Calculated properties

[rev-vdW-DF2] Ta3Si [P42/n]: heat of formation = -0.41 eV per atom; vs experiment: formation enthalpy = -37 kcal/mol (298 K)
[optB88-vdW//rev-vdW-DF2] MoO₂Cl₂ [#9] (remark: not checked against measurements; has imaginary modes): heat of formation (from solid Mo and O₂ gas and Cl₂ gas) = -1.68 eV per atom
[RPBE on rescaled r2SCAN geometries] Ni₂Al₃ [#164]: heat of formation = -0.60 eV per atom; vs experiment: formation enthalpy = -67.5 kcal/mol (298 K)
[RPBE//rev-vdW-DF2] B20 PtAl [#198]: heat of formation = -1.02 eV per atom; vs experiment: formation enthalpy = -47.95 kcal/mol (298 K)